Computed values

crystal, symmetry, case, method, result
ZrAl3ZnN5, "P21, #4", -, r2SCAN meta-GGA, bulk modulus 183 GPa
Cs2(NO3)I, Pnma, -, r2SCAN meta-GGA, volume 27.1 Å³ per atom
BeWN2, R3m, "temperature: 300, mass of: Be, mass: 2.0", "Boltzmann equation in r2SCAN, with Be's mass set to 2", "share of the lattice thermal conductivity that is tunnelling between modes at 300 K by the Boltzmann equation in r2SCAN, with one element's mass changed 0.00 %; share of the heat-carrying phonons' scattering that is by four-phonon collisions at 300 K by the Boltzmann equation in r2SCAN, with one element's mass changed 3.0 %; free path beyond which half of the heat is carried at 300 K by the Boltzmann equation in r2SCAN, with one element's mass changed 297.3 nm; lattice thermal conductivity along a at 300 K by the Boltzmann equation in r2SCAN, with one element's mass changed 124.30 W/(m K); lattice thermal conductivity along b at 300 K by the Boltzmann equation in r2SCAN, with one element's mass changed 124.30 W/(m K); lattice thermal conductivity along c at 300 K by the Boltzmann equation in r2SCAN, with one element's mass changed 100.79 W/(m K)"
Al6TiSc, "Fm-3m, #225", spin-orbit: if heavy, linear response in r2SCAN, electron-phonon coupling λ 0.26
SnIrZrLi, "F-43m, #216", -, r2SCAN+rVV10, volume 16.7 Å³ per atom
GdTiO3, Pnma, -, r2SCAN+U, bulk modulus 188 GPa
Ti4O3N, "Pm-3m, #221", -, r2SCAN meta-GGA, shear modulus 111 GPa; Young's modulus 287 GPa
SnGe2O6, "P-31m, #162", -, HSE06 hybrid DFT, calculated least direct gap 3.49 eV
SnNa2SCl2, "Imm2, #44", -, r2SCAN+rVV10, bulk modulus 32 GPa
Sn3PbSe4, "P21/m, #11", "temperature: 900, bands: hse06, carriers: electrons, doping: 19", strained cells' stresses (r2SCAN+rVV10), "longitudinal modulus, as AMSET was given it 55 GPa"
SiO(SO3), P21/c, -, r2SCAN+rVV10, density 2.54 g/cm³; cohesive energy 5.17 eV/atom
GaAlP2, I-42d, carriers: holes, "full matrix elements in PBEsol, on HSE06's bands", hole mobility from full matrix elements 170 cm²/(V s)